Relaxed structures from a DFT study of Ni on Bi's site in BiSbTe3 (P2/m)

They can include metastable forms and reference structures, such as a clean host or a free molecule. Learned potentials proposed many of the starting structures, and made any amorphous part.

A periodic cell (Bi9NiSb10Te30, charge -1), relaxed in r2SCAN+rVV10:
50
Lattice="-7.5259 8.6777 0.0044 5.0161 4.3389 10.3884 2.5098 8.6777 -10.3928" pbc="T T T"
Sb 1.343 10.815 -8.471
Bi -2.467 13.105 -8.371
Te -3.539 15.643 -7.036
Te 0.115 8.687 -6.725
Te 0.126 12.97 -6.703
Te -1.223 6.513 -3.769
Te 2.419 8.686 -3.7
Te -1.247 10.838 -3.74
Te 2.42 12.971 -3.706
Te -5.094 13.065 -3.671
Te -1.28 15.111 -3.714
Sb 1.233 6.522 -1.982
Bi -2.519 8.662 -2.013
Sb 1.255 10.837 -1.976
Sb -6.292 10.877 -1.953
Bi -2.505 12.972 -1.979
Bi 5.097 12.983 -1.964
Sb 1.262 15.115 -1.977
Bi -2.507 17.333 -2
Te -0.036 4.334 -0.061
Te 3.749 6.507 0.011
Te -0.007 8.679 0.029
Te 3.723 10.852 0.004
Te -0.014 13.004 0.011
Te 3.737 15.204 -0.025
Te -0.001 17.331 0.018
Te -3.933 10.554 0.224
Te -3.94 6.815 0.252
Ni -4.821 8.676 1.881
Sb 6.358 10.924 1.933
Bi 2.487 4.281 1.99
Sb -1.227 15.217 2.023
Sb -1.273 6.558 2.057
Bi 2.495 8.665 2.073
Sb -1.262 10.816 2.072
Bi 2.492 13.054 2.064
Te 1.482 1.728 3.348
Te -2.605 8.664 3.563
Te 5.153 8.713 3.687
Te -2.473 12.983 3.706
Te 1.184 6.466 3.799
Te 1.201 10.842 3.794
Te 1.193 15.232 3.787
Te 3.759 6.542 6.615
Te -3.727 10.816 6.634
Te -0.173 8.656 6.654
Te -0.107 13.015 6.711
Bi 2.473 8.657 8.276
Sb -1.283 10.842 8.401
Te -2.495 13.004 10.35

A periodic cell (Bi9NiSb10Te30, charge -1, atomic moments summing to 1.7 μB), relaxed in r2SCAN+rVV10 with forces of up to 0.15 eV/Å left:
50
Lattice="-7.5259 8.6777 0.0044 5.0161 4.3389 10.3884 2.5098 8.6777 -10.3928" pbc="T T T"
Sb 1.346 10.825 -8.418
Bi -2.482 13.084 -8.351
Te -3.619 15.508 -6.952
Te 0.115 8.673 -6.71
Te 0.123 13.004 -6.689
Te -1.216 10.852 -3.75
Te -1.207 6.505 -3.75
Te 2.446 8.679 -3.705
Te 2.488 12.976 -3.685
Te -5.086 13.059 -3.688
Te -1.228 15.121 -3.697
Sb 1.246 6.513 -1.981
Bi -2.507 8.678 -2.023
Sb 1.27 10.827 -1.99
Sb -6.312 10.871 -2.003
Bi -2.534 12.95 -1.958
Sb 1.263 15.124 -1.96
Bi -2.487 17.315 -2
Bi 5.085 12.99 -1.947
Te -0.007 4.336 -0.035
Te 0.004 8.675 0.006
Te 3.744 10.845 0.015
Te 0.008 13.006 0.007
Te -3.756 15.187 0.014
Te 3.76 15.177 0.004
Te 0.02 17.335 0.012
Te -3.877 6.68 0.102
Te -7.373 8.675 0.079
Te -3.865 10.686 0.115
Ni -4.993 8.676 1.816
Bi 2.48 4.308 2.027
Sb -1.323 6.536 1.989
Sb -1.32 10.822 1.981
Sb 6.355 10.897 1.971
Sb -1.228 15.206 2.015
Bi 2.485 8.676 2.08
Bi 2.491 13.025 2.054
Te 1.401 1.873 3.448
Te -2.805 8.672 3.402
Te 5.144 8.686 3.699
Te -2.446 12.985 3.696
Te 1.153 6.495 3.773
Te 1.168 10.828 3.774
Te 1.21 15.224 3.776
Te 3.763 6.536 6.667
Te -0.133 8.668 6.695
Te -3.702 10.834 6.661
Te -0.098 13.027 6.689
Bi 2.464 8.713 8.383
Sb -1.266 10.838 8.392

A periodic cell (Bi9NiSb10Te30, charge +1), relaxed in r2SCAN+rVV10 with forces of up to 0.17 eV/Å left:
50
Lattice="-7.5259 8.6777 0.0044 5.0161 4.3389 10.3884 2.5098 8.6777 -10.3928" pbc="T T T"
Sb 1.323 10.807 -8.403
Bi -2.465 13.065 -8.336
Te -3.556 15.62 -7.019
Te 0.126 8.661 -6.699
Te 0.153 12.973 -6.662
Te -1.179 6.514 -3.766
Te -1.202 10.84 -3.763
Te 2.473 8.675 -3.679
Te 2.475 12.964 -3.705
Te -5.082 13.067 -3.681
Te -1.215 15.137 -3.714
Bi -2.49 8.666 -2.031
Sb 1.256 10.796 -1.985
Sb -6.298 10.858 -1.995
Bi -2.487 12.998 -2.03
Sb 1.284 15.107 -1.969
Bi -2.481 17.33 -1.96
Sb 1.257 6.506 -1.946
Bi 5.083 12.964 -1.95
Te -0.033 4.34 -0.028
Te -7.398 8.666 0.033
Te 0.017 8.677 0.025
Te 3.752 10.851 0.019
Te -3.744 15.174 0.036
Te 3.781 15.17 0.016
Te 0.049 17.333 0.039
Te -0.004 12.99 0.05
Te -3.895 6.77 0.236
Te -3.911 10.578 0.216
Ni -4.962 8.655 1.755
Sb 6.318 10.885 1.949
Bi 2.506 4.297 2.001
Sb -1.279 6.506 2.042
Sb -1.292 10.831 2.023
Bi 2.482 8.655 2.125
Bi 2.473 13.029 2.105
Sb -1.217 15.201 2.051
Te 1.483 1.731 3.372
Te -2.895 8.638 3.426
Te 5.163 8.704 3.716
Te -2.456 12.987 3.707
Te 1.191 6.459 3.82
Te 1.173 10.81 3.834
Te 1.21 15.223 3.824
Te 3.791 6.525 6.626
Te -0.158 8.646 6.669
Te -3.646 10.811 6.687
Te -0.096 13.024 6.707
Bi 2.51 8.658 8.281
Sb -1.254 10.831 8.434

A periodic cell (Bi9NiSb10Te30, charge -3), relaxed in r2SCAN+rVV10:
50
Lattice="-7.5259 8.6777 0.0044 5.0161 4.3389 10.3884 2.5098 8.6777 -10.3928" pbc="T T T"
Bi -2.477 13.171 -8.351
Sb 1.443 10.754 -8.311
Ni -4.406 17.43 -8.154
Te 3.823 10.685 -6.673
Te -3.665 15.439 -6.727
Te 0.058 8.703 -6.639
Te 0.034 13.121 -6.63
Te -1.192 6.482 -3.759
Te -1.215 10.85 -3.767
Te 2.445 8.696 -3.68
Te 2.43 12.989 -3.683
Te -5.079 13.08 -3.747
Te -1.198 15.203 -3.731
Sb 1.248 6.469 -1.988
Bi -2.482 8.673 -2.04
Sb -6.275 10.888 -2.018
Bi -2.537 12.931 -1.972
Bi 5.062 13.01 -1.999
Sb 1.276 15.166 -1.955
Bi -2.457 17.315 -2.029
Sb 1.294 10.847 -1.938
Te 0.044 4.291 -0.056
Te -3.782 6.545 -0.033
Te 0.02 8.65 -0.012
Te -3.746 10.784 -0.015
Te 3.745 10.857 0.013
Te 0.025 13.043 -0.039
Te -3.755 15.165 0.002
Te 3.767 15.196 -0.017
Te 0.02 17.373 -0.01
Bi 2.483 4.221 1.997
Bi 2.538 8.665 2.041
Sb -1.289 10.76 1.998
Bi 2.483 13.034 2
Sb -1.237 15.232 2.015
Sb -1.279 6.574 2.099
Sb 6.463 11.03 2.104
Te -2.479 8.694 3.589
Te 1.228 6.435 3.74
Te 5.088 8.581 3.732
Te 1.253 10.845 3.74
Te -2.434 12.94 3.664
Te 1.217 15.239 3.741
Te 3.824 6.468 6.639
Te -0.029 8.633 6.645
Te -3.701 10.83 6.637
Te -0.05 13.005 6.66
Bi 2.448 8.706 8.425
Sb -1.184 10.8 8.368
Te -2.358 13.001 10.215

A periodic cell (Bi9NiSb10Te30, charge -2, atomic moments summing to 1 μB), relaxed in r2SCAN+rVV10 with forces of up to 0.11 eV/Å left:
50
Lattice="-7.5259 8.6777 0.0044 5.0161 4.3389 10.3884 2.5098 8.6777 -10.3928" pbc="T T T"
Sb 1.351 10.842 -8.435
Bi -2.485 13.117 -8.354
Te -3.601 15.514 -6.952
Te 0.11 8.687 -6.735
Te 0.105 12.999 -6.704
Te -1.243 6.503 -3.758
Te 2.42 8.682 -3.698
Te -1.249 10.843 -3.743
Te 2.452 12.969 -3.684
Te -5.107 13.057 -3.678
Te -1.263 15.112 -3.701
Sb 1.237 6.516 -1.996
Bi -2.521 8.675 -2.017
Sb 1.285 10.843 -1.991
Sb -6.301 10.888 -1.969
Sb 1.263 15.116 -1.989
Bi -2.489 17.314 -2.028
Bi -2.539 12.928 -1.949
Bi 5.114 13.014 -1.942
Te -0.022 4.342 -0.056
Te 3.745 6.504 -0.005
Te -7.47 8.682 0.01
Te -0.01 8.673 0.012
Te 3.737 10.845 -0.003
Te -0.007 13.004 -0.008
Te 3.738 15.194 -0.02
Te -0.002 17.331 0.004
Te -3.901 6.703 0.136
Te -3.879 10.675 0.121
Bi 2.473 4.286 2.022
Sb -1.293 6.568 2.026
Ni -4.818 8.695 2.012
Sb -1.293 10.817 2.02
Sb 6.385 10.912 1.969
Bi 2.5 13.048 2.032
Sb -1.226 15.215 2.001
Bi 2.492 8.671 2.056
Te 1.408 1.877 3.446
Te -2.634 8.676 3.519
Te 5.146 8.694 3.675
Te -2.468 12.982 3.688
Te 1.181 6.48 3.768
Te 1.191 10.847 3.755
Te 1.205 15.223 3.758
Te -3.74 10.836 6.641
Te 3.744 6.556 6.658
Te -0.153 8.68 6.684
Te -0.106 13.025 6.705
Bi 2.434 8.714 8.359
Sb -1.272 10.851 8.397

A periodic cell (Bi9NiSb10Te30, atomic moments summing to 0.9 μB), relaxed in r2SCAN+rVV10 with forces of up to 0.17 eV/Å left:
50
Lattice="-7.5259 8.6777 0.0044 5.0161 4.3389 10.3884 2.5098 8.6777 -10.3928" pbc="T T T"
Sb 1.329 10.8 -8.44
Bi -2.463 13.073 -8.349
Te -3.556 15.608 -7.003
Te 0.121 8.669 -6.707
Te 0.147 12.969 -6.681
Te -1.198 6.509 -3.757
Te 2.454 8.679 -3.683
Te -1.211 10.836 -3.74
Te 2.46 12.97 -3.69
Te -5.076 13.068 -3.676
Te -1.241 15.114 -3.7
Sb 1.248 6.509 -1.959
Bi -2.495 8.661 -2.013
Sb 1.258 10.812 -1.975
Sb -6.292 10.864 -1.983
Bi -2.498 12.98 -1.99
Bi 5.084 12.968 -1.953
Sb 1.271 15.113 -1.956
Bi -2.494 17.325 -1.971
Te -0.015 4.327 -0.036
Te -7.43 8.663 0.018
Te 0.011 8.675 0.03
Te 3.752 10.849 0.027
Te 0.005 12.996 0.031
Te -3.755 15.174 0.037
Te 3.76 15.181 0.006
Te 0.029 17.324 0.031
Te -3.906 6.762 0.22
Te -3.907 10.588 0.199
Ni -4.912 8.659 1.792
Sb 6.337 10.898 1.948
Bi 2.502 4.287 2.003
Sb -1.275 6.516 2.035
Sb -1.274 10.818 2.04
Sb -1.221 15.202 2.043
Bi 2.491 8.659 2.099
Bi 2.486 13.036 2.083
Te 1.465 1.734 3.373
Te -2.729 8.649 3.475
Te 5.153 8.701 3.708
Te -2.455 12.979 3.71
Te 1.18 6.467 3.802
Te 1.183 10.822 3.807
Te 1.205 15.224 3.808
Te 3.786 6.526 6.635
Te -0.138 8.648 6.694
Te -3.69 10.814 6.671
Te -0.088 13.01 6.716
Bi 2.506 8.655 8.307
Sb -1.272 10.832 8.42

A periodic cell (Bi9NiSb10Te30, charge +1), relaxed in r2SCAN+rVV10 with forces of up to 0.12 eV/Å left:
50
Lattice="-7.5259 8.6777 0.0044 5.0161 4.3389 10.3884 2.5098 8.6777 -10.3928" pbc="T T T"
Sb 1.306 10.813 -8.415
Bi -2.476 13.078 -8.342
Te -3.578 15.628 -7.027
Te 0.117 8.671 -6.711
Te 0.141 12.975 -6.668
Te -1.188 6.53 -3.77
Te -1.226 10.837 -3.77
Te 2.46 8.684 -3.682
Te 2.442 12.973 -3.723
Te -5.099 13.072 -3.684
Te -1.234 15.141 -3.725
Sb 1.243 6.515 -1.95
Bi -2.507 8.676 -2.027
Sb 1.245 10.813 -1.998
Sb -6.309 10.869 -1.981
Bi -2.499 13.002 -2.048
Bi 5.075 12.977 -1.963
Sb 1.271 15.106 -1.984
Bi -2.488 17.34 -1.971
Te -0.047 4.348 -0.038
Te -7.467 8.675 -0.012
Te 0.008 8.684 0.023
Te 3.736 10.857 0.005
Te -0.009 13.007 0.035
Te -3.753 15.181 0.026
Te 3.763 15.18 0.001
Te 0.038 17.344 0.032
Te -3.921 10.573 0.235
Te -3.907 6.795 0.257
Ni -4.917 8.667 1.815
Sb 6.311 10.896 1.928
Bi 2.493 4.303 1.993
Sb -1.278 6.518 2.045
Sb -1.293 10.844 2.037
Sb -1.224 15.213 2.031
Bi 2.478 8.66 2.112
Bi 2.462 13.042 2.092
Te 1.465 1.744 3.363
Te -2.829 8.657 3.457
Te 5.155 8.717 3.695
Te -2.471 13.004 3.701
Te 1.188 6.465 3.816
Te 1.172 10.822 3.827
Te 1.194 15.223 3.815
Te 3.789 6.542 6.624
Te -0.167 8.661 6.656
Te -3.653 10.821 6.67
Te -0.11 13.041 6.702
Bi 2.494 8.672 8.271
Sb -1.264 10.849 8.423

A periodic cell (Bi9NiSb10Te30, charge +1), relaxed in r2SCAN+rVV10 with forces of up to 0.14 eV/Å left:
50
Lattice="-7.5259 8.6777 0.0044 5.0161 4.3389 10.3884 2.5098 8.6777 -10.3928" pbc="T T T"
Sb 1.316 10.816 -8.423
Bi -2.475 13.064 -8.352
Te -3.56 15.627 -7.031
Te 0.112 8.667 -6.715
Te 0.145 12.988 -6.683
Te -1.195 6.519 -3.754
Te -1.2 10.859 -3.756
Te 2.466 8.68 -3.677
Te 2.488 12.981 -3.686
Te -5.088 13.082 -3.678
Te -1.21 15.158 -3.705
Sb 1.25 6.518 -1.953
Bi -2.491 8.681 -2.036
Sb 1.25 10.802 -1.975
Sb -6.307 10.861 -2.016
Bi -2.494 13.015 -2.034
Bi 5.055 12.971 -1.97
Bi -2.491 17.34 -1.962
Sb 1.269 15.144 -1.934
Te -0.038 4.346 -0.029
Te 0.009 8.691 0.013
Te 3.749 10.865 0.02
Te -0.016 12.996 0.039
Te -3.75 15.18 0.029
Te 3.771 15.18 0.013
Te 0.041 17.338 0.021
Te -7.335 8.678 0.081
Te -3.895 6.754 0.189
Te -3.918 10.604 0.174
Ni -5.007 8.662 1.699
Bi 2.501 4.311 1.987
Sb -1.298 6.5 2.005
Sb -1.309 10.841 1.989
Sb 6.302 10.898 1.957
Sb -1.23 15.211 2.044
Bi 2.469 8.666 2.108
Bi 2.465 13.036 2.088
Te 1.47 1.739 3.354
Te -2.952 8.647 3.366
Te 5.146 8.706 3.702
Te -2.462 12.996 3.687
Te 1.168 6.472 3.787
Te 1.151 10.818 3.803
Te 1.206 15.237 3.807
Te 3.77 6.528 6.631
Te -0.16 8.657 6.69
Te -3.659 10.818 6.692
Te -0.098 13.028 6.708
Bi 2.502 8.672 8.298
Sb -1.261 10.836 8.431

A periodic cell (Bi9NiSb10Te30, charge -2, atomic moments summing to 1 μB), relaxed in r2SCAN+rVV10 with forces of up to 0.10 eV/Å left:
50
Lattice="-7.5259 8.6777 0.0044 5.0161 4.3389 10.3884 2.5098 8.6777 -10.3928" pbc="T T T"
Sb 1.373 10.829 -8.436
Bi -2.456 13.11 -8.355
Te -3.571 15.527 -6.978
Te 0.14 8.673 -6.735
Te 0.135 12.986 -6.705
Te -1.217 6.494 -3.75
Te 2.446 8.671 -3.698
Te -1.215 10.838 -3.745
Te -5.081 13.047 -3.686
Te 2.48 12.964 -3.684
Te -1.236 15.096 -3.699
Sb 1.257 6.501 -2
Bi -2.496 8.675 -2.021
Sb 1.317 10.833 -1.99
Sb -6.281 10.871 -1.995
Sb 1.294 15.103 -1.987
Bi -2.467 17.303 -2.028
Bi -2.517 12.92 -1.95
Bi 5.159 13.01 -1.943
Te 0.007 4.323 -0.06
Te -7.416 8.665 0.028
Te 0.02 8.659 0.007
Te 3.762 10.834 -0.003
Te 0.018 12.992 -0.01
Te -3.754 15.171 -0.003
Te 3.764 15.178 -0.022
Te 0.024 17.32 0.006
Te -3.836 6.62 0.069
Te -3.85 10.636 0.146
Bi 2.501 4.282 2.022
Sb -1.267 6.556 2.019
Sb -1.271 10.809 2.008
Sb 6.405 10.902 1.955
Bi 2.524 13.033 2.038
Sb -1.207 15.202 2.001
Ni -4.809 8.738 2.054
Bi 2.523 8.669 2.052
Te 1.413 1.893 3.47
Te -2.603 8.662 3.513
Te 5.171 8.679 3.671
Te -2.436 12.959 3.687
Te 1.207 6.473 3.762
Te 1.221 10.832 3.756
Te 1.229 15.219 3.754
Te -3.708 10.816 6.637
Te 3.79 6.536 6.655
Te -0.124 8.659 6.678
Te -0.077 13.006 6.69
Bi 2.449 8.723 8.388
Sb -1.241 10.827 8.382

A periodic cell (Bi9NiSb10Te30, charge -3), relaxed in r2SCAN+rVV10 with forces of up to 0.14 eV/Å left:
50
Lattice="-7.5259 8.6777 0.0044 5.0161 4.3389 10.3884 2.5098 8.6777 -10.3928" pbc="T T T"
Sb 1.423 10.972 -8.381
Bi -2.421 13.211 -8.391
Ni 2.642 8.776 -7.983
Te -3.716 15.399 -6.784
Te 0.27 8.7 -6.719
Te 0.084 13.17 -6.63
Te -1.088 6.488 -3.81
Te -1.135 10.824 -3.829
Te -4.992 13.036 -3.767
Te -1.108 15.217 -3.794
Te 2.545 8.703 -3.735
Te 2.52 12.991 -3.727
Bi -2.393 8.661 -2.091
Sb -6.199 10.868 -2.05
Bi -2.368 17.301 -2.08
Sb 1.353 6.48 -2.04
Sb 1.385 10.853 -2.022
Bi -2.441 12.913 -2.002
Bi 5.198 13.017 -1.986
Sb 1.361 15.15 -2.035
Te 0.142 4.336 -0.114
Te -3.692 6.552 -0.072
Te 0.108 8.641 -0.061
Te -7.324 8.665 -0.114
Te 0.14 13.037 -0.083
Te -3.658 15.165 -0.051
Te 3.848 15.218 -0.063
Te -3.654 10.772 -0.045
Te 3.815 10.844 -0.048
Te 0.105 17.337 -0.049
Bi 2.632 13.042 1.95
Bi 2.563 4.2 1.954
Bi 2.611 8.643 2.006
Sb -1.173 10.766 1.969
Sb 6.442 10.852 1.996
Sb -1.139 15.179 1.962
Sb -1.203 6.611 2.056
Te 1.32 2.05 3.65
Te -2.397 8.721 3.559
Te -2.344 12.922 3.623
Te 1.297 6.432 3.698
Te 5.153 8.51 3.708
Te 1.373 10.862 3.695
Te 1.313 15.225 3.682
Te 3.894 6.482 6.62
Te 0.051 8.679 6.612
Te -3.625 10.845 6.61
Te 0.018 12.996 6.634
Bi 2.529 8.732 8.38
Sb -1.127 10.818 8.361

A periodic cell (Bi9NiSb10Te30, charge -3), relaxed in r2SCAN+rVV10:
50
Lattice="-7.5259 8.6777 0.0044 5.0161 4.3389 10.3884 2.5098 8.6777 -10.3928" pbc="T T T"
Bi -2.415 13.177 -8.357
Sb 1.485 10.801 -8.323
Ni 3.071 8.752 -8.112
Te 0.157 8.702 -6.665
Te 3.87 10.7 -6.681
Te -3.63 15.425 -6.732
Te 0.099 13.133 -6.627
Te -1.116 6.471 -3.771
Te -1.145 10.839 -3.782
Te -5 13.067 -3.755
Te 2.519 8.692 -3.685
Te 2.5 12.986 -3.682
Te -1.13 15.196 -3.736
Bi -2.405 8.661 -2.054
Sb 1.324 6.465 -1.988
Sb 1.366 10.841 -1.955
Sb -6.198 10.88 -2.036
Bi -2.466 12.922 -1.986
Bi 5.15 13 -1.988
Sb 1.348 15.157 -1.965
Bi -2.389 17.308 -2.035
Te -7.302 8.663 -0.157
Te 0.119 4.292 -0.07
Te -3.707 6.536 -0.044
Te 0.097 8.637 -0.027
Te -3.666 10.779 -0.032
Te 3.811 10.85 0.011
Te 0.096 13.037 -0.044
Te -3.682 15.155 -0.011
Te 3.837 15.193 -0.02
Te 0.087 17.36 -0.01
Bi 2.553 4.207 1.977
Bi 2.603 8.652 2.037
Sb -1.217 10.751 1.994
Bi 2.559 13.028 1.994
Sb -1.165 15.213 2.01
Sb -1.208 6.574 2.086
Sb 6.502 10.987 2.081
Te -2.416 8.687 3.576
Te -2.366 12.923 3.646
Te 1.297 6.425 3.727
Te 5.147 8.553 3.727
Te 1.332 10.835 3.733
Te 1.284 15.231 3.726
Te 3.893 6.449 6.628
Te 0.034 8.636 6.629
Te -3.632 10.825 6.64
Te 0.019 12.993 6.657
Bi 2.517 8.697 8.406
Sb -1.121 10.792 8.377

A periodic cell (Bi9NiSb10Te30, charge -2, atomic moments summing to 1 μB), relaxed in r2SCAN+rVV10 with forces of up to 0.11 eV/Å left:
50
Lattice="-7.5259 8.6777 0.0044 5.0161 4.3389 10.3884 2.5098 8.6777 -10.3928" pbc="T T T"
Sb 1.349 10.834 -8.44
Bi -2.485 13.106 -8.346
Te -3.602 15.506 -6.959
Te 0.113 8.68 -6.731
Te 0.11 12.998 -6.702
Te -1.238 6.5 -3.756
Te 2.429 8.683 -3.69
Te -1.237 10.842 -3.74
Te 2.473 12.97 -3.672
Te -5.101 13.052 -3.679
Te -1.251 15.112 -3.702
Sb 1.237 6.508 -2
Bi -2.515 8.675 -2.021
Sb 1.291 10.841 -1.986
Sb -6.305 10.879 -1.977
Bi -2.534 12.931 -1.953
Sb 1.27 15.108 -1.982
Bi -2.483 17.308 -2.027
Bi 5.133 13.009 -1.917
Te -0.02 4.339 -0.053
Te 3.748 6.499 -0.004
Te -0.006 8.67 0.011
Te 3.746 10.839 0.002
Te -0.003 13.002 -0.008
Te 3.744 15.19 -0.011
Te 0.004 17.329 0.009
Te -3.883 6.672 0.11
Te -7.404 8.677 0.062
Te -3.866 10.69 0.104
Ni -4.904 8.695 1.942
Bi 2.468 4.29 2.027
Sb -1.31 6.562 2.018
Sb -1.308 10.811 2.005
Sb 6.376 10.895 1.976
Bi 2.498 13.034 2.04
Sb -1.227 15.209 2.002
Bi 2.484 8.668 2.059
Te 1.397 1.882 3.446
Te -2.673 8.677 3.485
Te 5.143 8.682 3.681
Te -2.467 12.976 3.683
Te 1.178 6.483 3.767
Te 1.183 10.838 3.755
Te 1.212 15.22 3.761
Te 3.744 6.54 6.664
Te -0.149 8.675 6.685
Te -3.735 10.837 6.651
Te -0.1 13.024 6.701
Bi 2.435 8.712 8.363
Sb -1.266 10.841 8.387

A periodic cell (Bi19NiSb20Te60, charge -2, atomic moments summing to 0.9 μB), relaxed in r2SCAN+rVV10 with forces of up to 0.13 eV/Å left:
100
Lattice="10.0357 4.3389 -10.3972 -2.5098 13.0166 10.3928 12.5419 4.3389 10.384" pbc="T T T"
Te 11.424 6.2 -6.922
Te 7.639 4.333 -6.717
Te 13.85 6.538 -3.761
Te 9.979 4.359 -3.695
Te 6.307 6.449 -3.695
Te 9.979 8.656 -3.701
Sb 8.746 6.486 -1.99
Sb 16.321 6.556 -2.006
Bi 12.544 8.704 -2.031
Sb 8.779 10.837 -2.012
Bi 4.955 4.228 -1.914
Te 7.521 4.343 -0.002
Te 3.76 6.504 -0.007
Te 11.29 6.518 0.022
Te 7.531 8.677 0.004
Te 15.052 8.694 0.009
Te 11.285 10.86 0.004
Te 7.528 13.003 -0.026
Te 3.658 1.986 0.123
Te 11.19 15.372 0.116
Bi 2.502 4.256 2.026
Bi 10.008 4.331 2.027
Sb 6.275 6.492 1.992
Sb 13.812 6.51 1.975
Bi 2.495 8.657 2.034
Bi 10.019 8.704 2.037
Bi 17.579 8.68 2.01
Sb 21.442 10.802 1.965
Sb 6.292 10.863 1.993
Sb 13.813 10.881 1.983
Bi 17.578 13.032 2.033
Bi 10.024 13.109 2.018
Sb 6.373 15.225 1.981
Sb 13.766 15.252 2.003
Ni 10.182 17.339 2.058
Te 8.876 15.488 3.452
Te 12.366 17.363 3.481
Te 5.064 4.314 3.699
Te 8.701 6.504 3.749
Te 16.257 6.51 3.736
Te 5.079 8.665 3.684
Te 12.62 8.682 3.676
Te 16.253 10.847 3.735
Te 8.713 10.891 3.747
Te 5.126 13.037 3.674
Te 20.181 12.974 3.672
Te 12.6 13.051 3.685
Te 16.227 15.193 3.746
Te 1.193 6.461 3.752
Te 11.363 6.52 6.637
Te 11.357 10.866 6.634
Te 11.359 15.215 6.643
Te 18.886 15.181 6.629
Te 7.467 4.372 6.74
Te 3.788 6.583 6.703
Te -0.047 8.697 6.728
Te 7.449 8.7 6.705
Te 14.986 8.685 6.708
Te 3.817 10.872 6.666
Te 14.989 13.045 6.697
Te 7.472 13.063 6.698
Te 3.82 15.197 6.658
Te 14.962 17.385 6.683
Bi 17.567 17.354 8.331
Bi 10.15 4.353 8.438
Sb 6.267 6.531 8.434
Sb 13.801 6.503 8.417
Bi 10.045 8.679 8.351
Sb 13.792 10.849 8.39
Sb -1.254 10.852 8.437
Sb 6.258 10.864 8.401
Bi 2.508 13.027 8.393
Bi 10.05 13.035 8.36
Bi 17.574 12.985 8.362
Sb 6.261 15.206 8.394
Sb 13.789 15.205 8.391
Bi 10.056 17.391 8.362
Bi 2.489 8.757 8.456
Te 8.786 6.52 10.381
Te 5.03 8.705 10.399
Te 12.548 8.686 10.361
Te 8.784 10.859 10.387
Te -2.421 13.02 10.401
Te 5.021 13.036 10.389
Te 12.547 13.02 10.382
Te 8.781 15.193 10.391
Te 16.307 15.185 10.388
Te 12.547 17.361 10.401
Te 16.294 19.524 10.359
Sb 11.312 10.826 12.395
Bi 7.512 13.021 12.425
Sb 3.729 15.14 12.418
Sb 11.313 15.192 12.365
Bi 15.076 17.362 12.407
Te 10.107 13.002 14.068
Te 6.179 15.168 14.149
Te 13.74 15.179 14.126
Te 10.097 17.343 14.067
Te 8.858 15.2 17.043
Te 12.48 17.362 17.098

A periodic cell (Bi19NiSb20Te60, charge -1, atomic moments summing to 1.7 μB), relaxed in r2SCAN+rVV10:
100
Lattice="10.0357 4.3389 -10.3972 -2.5098 13.0166 10.3928 12.5419 4.3389 10.384" pbc="T T T"
Te 11.4 6.217 -6.943
Te 7.626 4.342 -6.717
Te 13.863 6.52 -3.757
Te 9.97 4.341 -3.695
Te 6.308 6.455 -3.72
Te 9.973 8.636 -3.706
Bi 4.988 4.28 -1.972
Sb 8.754 6.484 -1.985
Sb 16.304 6.527 -1.999
Bi 12.545 8.688 -2.031
Sb 8.766 10.827 -2.016
Te 7.51 4.334 -0.004
Te 3.753 6.503 -0.006
Te 11.278 6.508 0.02
Te 7.52 8.674 0.002
Te 15.05 8.691 0.01
Te 11.284 10.852 -0.007
Te 7.517 13.003 -0.033
Te 3.661 2.021 0.082
Ni 10.034 17.353 1.82
Bi 2.49 4.279 2.022
Bi 9.989 4.322 2.038
Sb 6.268 6.498 1.997
Sb 13.803 6.513 1.989
Bi 2.483 8.661 2.04
Bi 10.011 8.698 2.038
Bi 17.562 8.683 2.021
Sb 21.411 10.809 1.968
Sb 6.283 10.862 2.002
Sb 13.804 10.868 1.99
Bi 17.55 13.037 2.043
Bi 10.017 13.078 2.008
Sb 6.359 15.23 1.971
Sb 13.73 15.236 1.973
Te 8.89 15.481 3.447
Te 12.246 17.36 3.4
Te 5.064 4.329 3.692
Te 16.247 6.52 3.748
Te 5.077 8.68 3.69
Te 12.607 8.696 3.687
Te 16.24 10.86 3.75
Te 5.122 13.049 3.686
Te 20.162 12.995 3.682
Te 12.589 13.052 3.678
Te 16.192 15.213 3.749
Te 1.177 6.478 3.758
Te 8.7 6.515 3.755
Te 8.708 10.893 3.755
Te 11.347 6.502 6.639
Te 3.816 10.848 6.636
Te 11.348 10.856 6.625
Te 3.818 15.187 6.639
Te 11.351 15.201 6.633
Te 18.873 15.164 6.617
Te 7.487 4.348 6.737
Te 3.802 6.548 6.678
Te -0.07 8.677 6.711
Te 7.446 8.679 6.696
Te 14.979 8.672 6.701
Te 7.466 13.045 6.68
Te 14.978 13.02 6.691
Te 14.944 17.361 6.677
Bi 17.556 17.348 8.333
Bi 10.097 4.345 8.416
Sb 6.262 6.531 8.432
Sb 13.777 6.503 8.391
Bi 2.491 8.731 8.413
Bi 10.035 8.689 8.357
Sb -1.271 10.847 8.401
Sb 13.777 10.849 8.39
Sb 6.256 10.863 8.384
Bi 2.503 13.019 8.36
Bi 10.041 13.034 8.353
Bi 17.561 13 8.364
Sb 6.256 15.196 8.387
Sb 13.775 15.193 8.387
Bi 10.048 17.376 8.362
Te 8.773 6.524 10.386
Te 5.02 8.7 10.388
Te 12.537 8.681 10.367
Te 8.77 10.854 10.384
Te 5.004 13.023 10.378
Te 12.536 13.015 10.387
Te 8.771 15.191 10.392
Te 16.298 15.183 10.389
Te 12.543 17.359 10.401
Te 16.3 19.527 10.373
Te 1.152 11.007 10.477
Te -2.355 13.019 10.46
Sb 11.293 10.834 12.398
Bi 7.484 13.022 12.429
Sb 3.685 15.145 12.376
Sb 11.293 15.188 12.377
Bi 15.064 17.363 12.422
Te 10.089 13.017 14.077
Te 6.148 15.168 14.146
Te 13.728 15.192 14.135
Te 10.088 17.357 14.072
Te 8.837 15.192 17.032
Te 12.463 17.353 17.069
